Calculated properties

the aqueous cleavage of the Si-Si bond of SiF3-SiH2OH (a cluster model of silicon) by HF, 3 further explicit waters, etchant at 1 mol/L, associative path; r2SCAN-D4/SMD//B3LYP-D4 (remark: this method missed its lab check); Gibbs free energy barrier at 25 °C (largest rise from the reactants or any preceding minimum, including off-path minima) 96.0 kJ mol⁻¹; decadic logarithm of the Eyring–Polanyi rate per bond in s⁻¹ at 25 °C with etchant at 1 mol dm⁻³ -4.0
amorphous In-Ga-Zn oxide (In:Ga:Zn = 1:2:1), O atom (bonded to 1 In and 2 Ga; 3.95 Å from the defect) at an O vacancy with two H 2.2 and 4.7 Å away (charge +2; as one H on metal and a hydroxyl; the missing O was bonded to 2 In, 1 Ga and 1 Zn; the metals nearest to the vacant site are Zn at 2.0 Å, Ga at 2.1 Å, In at 2.5 Å, In at 2.9 Å and Ga at 3.2 Å); LAK on r2SCAN geometries (remark: such values missed their lab check; a learned potential made the glass); ¹⁷O NMR quadrupolar coupling parameter C_Q 4.53 MHz
H transfer from adsorbed CH3CH(CH3)N to the Ni/Si-terminated NiSi(010) surface (unit cell with b < a < c) to give CH3C(CH3)N* and H*; RPBE//rev-vdW-DF2 (remark: not checked against measurements); reaction energy with each species adsorbed separately 0.10 eV
O_i near Al2O3/Ga-terminated GaAs(001), 2.4 Å into the GaAs from interface 2, the lower cation-terminated (001) face of GaAs against Al2O3, bonded to 1 As + 1 Ga at charge 0, bonded to 4 Ga at charge -2; HSE06 (remark: one site in one model; one charge is only metastable; its depth differs with its charge; this method missed its lab check); thermodynamic transition level ε(0/-2) relative to the valence band maximum of amorphous Al2O3 4.27 eV; (0/-2) charge transition level below the CBM of amorphous Al2O3 1.17 eV
quartz (SiO2) in P3_221, No. 154, pair made of a Zr dopant on a Si site and a Ga dopant on a Si site, total magnetization (μB): 2 for q = +1, 1 for q = 0, metastable minimum for q = 0; r2SCAN (remark: it has rearranged away from the named sites; the same atoms are lower as another defect; one charge would lose its carrier to a band; such values missed their lab check); relaxation energy in charge state 0, from the equilibrium geometry of charge state +1 2.69 eV
2H-AlN, pair made of a Mg dopant on an Al site and a Be dopant on an Al site, charge -1, spin 1/2, about Cs symmetry, nucleus: N with 1 Be at 1.83 Å, 2 Al at 1.90 Å and 1 Mg at 2.20 Å, with the most spin; r2SCAN on HSE06 geometries (remark: in a test radical the isotropic part was over 25% off the all-electron value); isotropic part of the nitrogen-14 hyperfine tensor 37.0 MHz; axial part b of the ¹⁴N hyperfine interaction (A∥ = a_iso + 2b) 29.6 MHz
Br-for-OH exchanged (5.2 nm⁻²) reconstructed amorphous InGaZnO4 with OH, recoil ejection of GaBr from the surface, kick along the outward normal to the group GaBr as a whole with ligands that it shared with its neighbours, which has 4 Ga-O and 1 Br-In bonds to the surface and whose Ga lies 2.33 Å below the highest atom, 1.16 nm² cell at 0 K, one trajectory after a recoil of 16.91 eV; r2SCAN molecular dynamics (remark: a learned potential made the glass); angle between the GaBrO velocity and the surface normal at the moment of escape 9 degrees; tangential translational energy of the GaBrO fragment as it breaks free of the surface 0.02 eV; internal kinetic energy E_kin,int of GaBrO on clearing the surface 1.36 eV; slab kinetic energy as GaBrO clears the surface 3.70 eV; max atomic displacement (slab atoms, at the time of GaBrO escape) 1.98 Å
indium gallium oxide (amorphous, 1 In per 2 Ga), Ga atom (bonded to 5 O; 3.81 Å from the defect) at interstitial H (charge -1; as a hydroxyl; nearest metals Ga at 2.4 Å, Ga at 2.6 Å, In at 2.7 Å, Ga at 2.9 Å and In at 2.9 Å); LAK on r2SCAN geometries (remark: such values missed their lab check; a learned potential made the glass; metals trap two of the electrons, and in HSE06 such forms are almost never as stable as charge +1; includes a lasting rearrangement of the glass); ⁷¹Ga quadrupolar coupling constant C_Q 11.7 MHz
Mo in Im-3m, No. 229, ordered alloy with Mn substituting for 1 of 16 Mo atoms, uncharged Mo15Mn ordered cell, symmetry Pm-3m, pulled along [100] under uniaxial stress; r2SCAN; total magnetic moment of the 16-atom cell at a tensile strain of 12.5% 2.97 μB; total magnetic moment of the 16-atom cell at a tensile strain of 13.4% 2.95 μB; total magnetic moment of the 16-atom cell at a tensile strain of 15% 2.95 μB; total magnetic moment of the 16-atom cell at a tensile strain of 17.5% 3.11 μB
a-InGaZnO (In:Ga:Zn = 3:2:1), O atom (neighbours Ga at 1.90 Å (which has 4 O), Ga at 1.93 Å (4 O), Ga at 2.21 Å (5 O), In at 2.22 Å (6 O)), quenched structure 4, no defects, broadening of 1 eV, energy axis shifted so the ZnO peak matches experiment; r2SCAN with half a core hole (remark: such values missed their lab check; a learned potential made the glass); E_onset (O K-edge, σ = 0.25 Mb) 532.73 eV; absorption-weighted mean photon energy ⟨E⟩ at the O K edge from 528 to 548 eV 539.01 eV; E_peak (O K-edge XAS, peak 1 of 3) 535.4 eV; energy of the 2nd of 3 peaks in the O K-edge XANES 540.8 eV; energy of the 3rd of 3 peaks in the O K-edge XAS spectrum 542.6 eV
MgO in Fm-3m, Na on Mg's site next to Ti on Mg's site, in its lowest form at each charge; DD-r2SCAN (remark: the supercell may bias an open shell's anisotropy; not checked against measurements); lowest (most negative or least positive) strain derivative of the formation energy among defect orientations, (001) biaxial tension, q = 0 -116 meV/%; biaxial strain coefficient of the defect formation energy ((001) plane, tensile positive), highest value over all orientations, charge state 0 -78 meV/%; strain derivative of the defect formation energy for uniaxial stress along [110] (tensile strain positive), charge state 0, minimum over defect orientations -54 meV/%; strain derivative of the defect formation energy for uniaxial stress along [110] (tensile strain positive), charge state 0, maximum over defect orientations -36 meV/%
an extra Mn atom in porous organosilicate glass (SiCOH) with two methyl groups to three Si, charge +1, Fermi level at mid-gap, mean over cells' lowest sites; DD-PBE0 on r2SCAN geometries (remark: not checked against measurements; the glass is a bond-switching model); solution energy referenced to the isolated Mn atom -1.45 eV
Pd_1 on clean ZrN(100); transition-state theory on r2SCAN+rVV10 (remark: this method missed its lab check on barriers; the program warned about an electronic state); surface-diffusion hop rate per path, lowest-barrier direction, 25 °C 7.7e+08 s⁻¹; surface-diffusion hop rate per path, lowest-barrier direction, 100 °C 3.3e+09 s⁻¹; surface-diffusion hop rate per path, lowest-barrier direction, 250 °C 1.7e+10 s⁻¹; surface-diffusion hop rate per path, lowest-barrier direction, 400 °C 4.2e+10 s⁻¹
the reaction ZrBr* + H* → Zr* + HBr* on Al-terminated D023-ZrAl3(110); rev-vdW-DF2; length of the breaking Zr-Br bond in the transition state 4.97 Å; forming Br-H bond distance at the TS 1.48 Å; rigid-slab imaginary frequency at the first-order saddle point, given as a positive number 24 cm⁻¹; total net Bader charge of the adsorbed species in the TS geometry 0.46 e; zero-point vibrational energy correction to the forward reaction barrier -0.02 eV
tetragonal rutile SnO2, Y dopant on a Sn site, charge 0, spin 1/2, about Cs symmetry, nucleus: Sn with 6 O at 2.03 to 2.08 Å, 4.96 Å from the atom with the most spin, mean of 2 alike; r2SCAN on HSE06 geometries; spin density integrated over the atom's Voronoi cell 0.000 electrons
polar Pca2_1 Hf0.5Zr0.5O2(001) slab between the Ta faces of two TaN(111) electrodes shorted together, 8 cation planes thick, ordered alloy, rock-salt TaN strained to fit the film, abrupt single-domain model, polarization counted from cubic fluorite, with 1 O removed for each outermost cation at its top interface, polarized away from the top interface; PBEsol on r2SCAN+rVV10 geometries (remark: not checked against measurements; an electrode reconstructed in the reference capacitor); change in electron barrier height at the top interface relative to the stoichiometric interface 0.44 eV
cubic Sc2O3 in Ia-3, No. 206, Ba dopant on a Sc site, lattice site of multiplicity 8 and Wyckoff letter a, bonded to 6 O, bond lengths averaging 2.12 Å; r2SCAN with HSE06 band edges + a polaron self-interaction correction (remark: a charge may not be stable; the host's gap may be too narrow; the carriers probably lie mostly on the host's atoms; this method missed its lab check); acceptor ionization energy (0/−1) 1.16 eV; (0/−1) charge transition level below the CBM 4.54 eV
gas-phase formation of BCl3 and CH4 from BCl2CH3 and HCl by protonolysis; transition-state theory with Eckart tunneling on ωB97M-V//ωB97X-D3(BJ) (remark: this method missed its lab check on rates); log10 of the fraction of collisions leading to reaction at 100 °C (high-pressure limit) -22.6; log10 of the fraction of collisions leading to reaction at 200 °C (high-pressure limit) -18.7; log10 of the fraction of collisions leading to reaction at 300 °C (high-pressure limit) -16.2; log10 of the fraction of collisions leading to reaction at 400 °C (high-pressure limit) -14.3
Ru(0001), with a full layer of H in fcc hollows, C atom (in C8H21HfO4; bonded to 2 H, O and C; C-O 1.41 Å, C-C 1.52 Å; one of 3 alike) of reacted Hf(OEt)4 (turned into C8H21HfO4 (with H from the slab, on Ru)), coverage 0.63 per nm²; r2SCAN ΔSCF on r2SCAN+rVV10 geometries (remark: not checked against measurements; other products may be lower); core-level C 1s binding-energy shift (relative to C bonded to 2 H, O and C in gaseous Hf(OEt)4, after adding the adsorbate-free surface's work function) -0.86 eV; initial-state part of the C 1s shift (relative to C bonded to 2 H, O and C in gaseous Hf(OEt)4, after adding the adsorbate-free surface's work function) 0.66 eV; final-state (screening) part of the C 1s shift (relative to C bonded to 2 H, O and C in gaseous Hf(OEt)4, after adding the adsorbate-free surface's work function) -1.52 eV
amorphous In-Ga-Zn oxide (In:Ga:Zn = 2:1:3), O atom (bonded to 4 Zn; 2.57 Å from the defect) at interstitial H (charge -1; as a hydroxyl; nearest metals Zn at 2.3 Å, Zn at 2.4 Å, Ga at 2.7 Å, Zn at 2.9 Å and Ga at 3.0 Å); LAK on r2SCAN geometries (remark: such values missed their lab check; a learned potential made the glass; it may ionize in a larger cell; metals trap two of the electrons, and in HSE06 such forms are almost never as stable as charge +1); ¹⁷O NMR quadrupolar coupling parameter C_Q 2.97 MHz
an α-In2Se3-type monolayer of Al2Se3, relaxed from a polar start, fourfold metal below and sixfold above; LDA (remark: not checked against measurements; another form is lower than the polar one); lattice constant 3.713 Å; vertical centre-to-centre distance between the highest and lowest atoms 6.20 Å; height of the middle anion above the metals' mean 0.374 Å; out-of-plane 2D polarization (positive upward) -16.05 pC/m; electrostatic potential offset of the upper vacuum from the lower vacuum -1.813 V
Ru2Al3 in I4/mmm, No. 139, Os2Al3-type, (001)[010] shear, other stress components relaxed; PBEsol (remark: not checked against measurements); engineering shear strain at peak shear stress 22.8 %
aqueous conversion of [Hg(C10H12N2O8)(H2O)]²⁻ (capped trigonal prismatic, singlet, ligand bound by 2 amine N and 4 carboxyl O) to [Hg(C10H12N2O8)]²⁻ (octahedral, singlet, ligand bound by 2 amine N and 4 carboxyl O), balanced by liquid water; ligand, in any protonation state: ethylenediaminetetraacetate; ωB97M-V/SMD//B3LYP-D4 with 12 explicit outer waters and a learned potential's vibrations (remark: not checked against measurements; unsure by about 10 kJ/mol); standard free energy change ΔG° at 25 °C 20.0 kJ mol⁻¹
VAl3 in I4/mmm, No. 139, D0₂₂, shear (010)/[100], all other stress components relaxed; PBEsol (remark: not checked against measurements); engineering shear strain at peak shear stress 24.5 %